Simulation summary

When Ag2CuAl3 in P3m1, trigonal is calculated with DFT-PBEsol (remark: doubtful), the mean density of states in a window of roughly ±0.2 eV centred on EF is 0.252 states/eV per atom.

We ran hybrid DFT (HSE06) on Li3ScBi2 in P-3m1, trigonal (constrained to the Li3YBi2 lattice) and found that its mean density of states in a window of roughly ±0.2 eV centred on EF is 0.072 states/eV per atom.

When Sc4RuAu2Ga in R-3m, rhombohedral is calculated with hybrid DFT (HSE06), the mean density of states in a window of roughly ±0.2 eV centred on EF is 0.473 states/eV per atom, the isotropic shear modulus μ (Hill approximation) is 39.58 GPa, the Young's modulus (Voigt–Reuss–Hill average) is 106.4 GPa, the stiffness matrix element C11 is 177.2 GPa, the stiffness matrix element C12 is 91.02 GPa and the stiffness matrix element C13 is 71.71 GPa.

When Pd2Al in P6_3/mmc, hexagonal is calculated with WC, the mean density of states in a window of roughly ±0.2 eV centred on EF is 0.279 states/eV per atom.

When Ba2Pt4GeSb3 in P-4m2 is calculated with LAK (remark: doubtful), the mean density of states in a window of roughly ±0.2 eV centred on EF is 0.513 states/eV per atom.

When YPdGeSi in Cmcm, orthorhombic (biaxial ε∥ = +1%, (010) plane) is calculated with MS0, the mean density of states in a window of roughly ±0.2 eV centred on EF is 0.289 states/eV per atom.

When CNb2 in P-3m1, trigonal (constrained to the CV2 lattice) is calculated with DFT (r2SCAN), the mean density of states in a window of roughly ±0.2 eV centred on EF is 0.494 states/eV per atom and the ⟨vF⟩ is 5.147 10⁵ m/s.

We ran DFT (r2SCAN) on Fe2PtAu3Ir2 in Pmmm, orthorhombic (biaxial ε∥ = +1.6%, (010) plane) and found that its mean density of states in a window of roughly ±0.2 eV centred on EF is 0.690 states/eV per atom, its spin polarization around the Fermi energy is -46.46 % and its largest on-site spin moment is 3.445 μ_B.

We ran SCAN on Sr2Au6In in Fm-3m, cubic (pressure: 2 GPa) and found that its mean density of states in a window of roughly ±0.2 eV centred on EF is 0.219 states/eV per atom.

When Ba2Au3 in R-3m, rhombohedral is calculated with vdW-DF, the mean density of states in a window of roughly ±0.2 eV centred on EF is 0.490 states/eV per atom.

When Ti3MnPd4 in P4/mmm, tetragonal (biaxial ε∥ = -1.6%, (001) plane) is calculated with DFT-PBEsol, the mean density of states in a window of roughly ±0.2 eV centred on EF is 0.629 states/eV per atom, the strain energy per atom is 3.444 meV/atom and the mean in-plane stress σ∥ (positive = tensile) is -2.309 GPa.

We ran DFT (LDA) on PuIr3B2 in P6/mmm, hexagonal and found that its mean density of states in a window of roughly ±0.2 eV centred on EF is 1.171 states/eV per atom, its spin polarization around the Fermi energy is 89.38 % and its largest on-site spin moment is 4.737 μ_B.

When Ba2Li6In in P-3m1, trigonal (ε_[0001] = -1.5%, uniaxial) is calculated with hybrid DFT (HSE06) (remark: doubtful: the k-mesh, or the interpolation on it, may be too coarse), the mean density of states in a window of roughly ±0.2 eV centred on EF is 0.503 states/eV per atom, the strain energy per atom is 0.360 meV/atom and the stress along the uniaxial loading direction (positive for tension) is -0.114 GPa.

We ran DFT-PBEsol on ordered Sn2.5Si0.5C2 in Cm, monoclinic (pressure: 4 GPa) and found that its mean density of states in a window of roughly ±0.2 eV centred on EF is 0.330 states/eV per atom.

When Ti2VPt in Ama2, orthorhombic is calculated with DFT-PBEsol, the mean density of states in a window of roughly ±0.2 eV centred on EF is 0.840 states/eV per atom.

When V2Se in P4/nmm is calculated with DFT (LDA), the mean density of states in a window of roughly ±0.2 eV centred on EF is 0.835 states/eV per atom.

We ran DFT-PBEsol on TaAs in Pnma, orthorhombic and found that its mean density of states in a window of roughly ±0.2 eV centred on EF is 0.347 states/eV per atom.

When RhCu in I4_1/amd, tetragonal is calculated with optPBE-vdW, the mean density of states in a window of roughly ±0.2 eV centred on EF is 1.417 states/eV per atom, the ⟨vF⟩ is 1.996 10⁵ m/s, the isotropic shear modulus μ (Hill approximation) is 65.81 GPa, the Young's modulus (Voigt–Reuss–Hill average) is 176.5 GPa, the stiffness matrix element C11 is 231.4 GPa and the stiffness matrix element C12 is 160.9 GPa.

We ran DFT (LDA) on NiCu5Pd3 in Imm2 and found that its mean density of states in a window of roughly ±0.2 eV centred on EF is 0.651 states/eV per atom.

When PtPd2Zn6 in C2/m, monoclinic (biaxial ε∥ = -2.25%, (001) plane) is calculated with DFT (LDA), the mean density of states in a window of roughly ±0.2 eV centred on EF is 0.266 states/eV per atom.

We ran DFT-PBEsol on Cu7Ag2 in P-31m (+1.5% shear strain between [0001] and [1-100]) (remark: doubtful) and found that its mean density of states in a window of roughly ±0.2 eV centred on EF is 0.268 states/eV per atom.

When GeSe in P6_3/mmc, hexagonal (pressure: 0.5 GPa) is calculated with DFT (r2SCAN), the mean density of states in a window of roughly ±0.2 eV centred on EF is 0.132 states/eV per atom.

We ran DFT (LDA) on LaZnAl2Sn in I4mm, tetragonal and found that its mean density of states in a window of roughly ±0.2 eV centred on EF is 0.541 states/eV per atom.

When Rh4CuAl5 in P4/mmm (+2.4% biaxial strain in the (001) plane, other dimensions held) is calculated with BLYP (remark: doubtful), the mean density of states in a window of roughly ±0.2 eV centred on EF is 0.378 states/eV per atom.

We ran DFT-PBEsol on TaNb4Ru5 in P2/m and found that its mean density of states in a window of roughly ±0.2 eV centred on EF is 0.661 states/eV per atom.

When TiTaCo2Al4 in Pmm2, orthorhombic is calculated with vdW-DF3-opt2, the mean density of states in a window of roughly ±0.2 eV centred on EF is 0.402 states/eV per atom.

When Rh2NiCuAl4 in Amm2, orthorhombic is calculated with AM05, the mean density of states in a window of roughly ±0.2 eV centred on EF is 0.384 states/eV per atom.

When Cu7Au2 in P-31m, trigonal is calculated with DFT (r2SCAN), the mean density of states in a window of roughly ±0.2 eV centred on EF is 0.264 states/eV per atom.

When Al5N3PAs in R3m, rhombohedral (pressure: 10 GPa) is calculated with mBEEF, the mean density of states in a window of roughly ±0.2 eV centred on EF is 0.116 states/eV per atom.

When tetragonal SrCuO2 (ε_[001] = -1.5%, uniaxial) is calculated with hybrid DFT (HSE06), the mean density of states in a window of roughly ±0.2 eV centred on EF is 0.141 states/eV per atom, the strain energy per atom is 1.568 meV/atom and the stress along the uniaxial loading direction (positive for tension) is -2.595 GPa.

When KAuF4 in P4/mmm is calculated with SG4, the mean density of states in a window of roughly ±0.2 eV centred on EF is 0.159 states/eV per atom.

When TaTi2Se6 in C2/m, monoclinic (biaxial ε∥ = -3.6%, (001) plane) is calculated with HSEsol, the mean density of states in a window of roughly ±0.2 eV centred on EF is 0.320 states/eV per atom.